First-principles data

NiCs2P2S6 (space group No. 14); r2SCAN+rVV10; separation of the two highest valence bands in the VBM spin channel 0.03 eV
CsKCoCl4 (space group P21/m); r2SCAN+U+rVV10; separation of the two highest valence bands in the VBM spin channel 0.00 eV
FeAg2GeS4 (space group No. 121); r²SCAN; separation of the two highest valence bands in the VBM spin channel 0.42 eV
SnCuSbO6 (space group No. 102); r²SCAN; separation of the two highest valence bands in the VBM spin channel 0.28 eV
2H-VS2 (space group P63/mmc); r2SCAN+rVV10; separation of the two highest valence bands in the VBM spin channel 0.82 eV
BaRuO3 (space group P3m1); r²SCAN; separation of the two highest valence bands in the VBM spin channel 0.03 eV
IrPbBa2O6 (space group No. 12); r²SCAN; separation of the two highest valence bands in the VBM spin channel 0.01 eV
MnCd2Se3 (space group No. 9); r2SCAN+rVV10; separation of the two highest valence bands in the VBM spin channel 0.01 eV
Co2TeO3F2 (space group No. 62); r2SCAN+U; separation of the two highest valence bands in the VBM spin channel 0.00 eV
CrBeNaSe3 (space group No. 63); r²SCAN; separation of the two highest valence bands in the VBM spin channel 0.00 eV
Ce2SiS5 (space group No. 14); r²SCAN; separation of the two highest valence bands in the VBM spin channel 0.00 eV; ΔE to VB top of opposite spin 0.03 eV
SnMnCa (space group No. 129); r²SCAN; separation of the two highest valence bands in the VBM spin channel 0.00 eV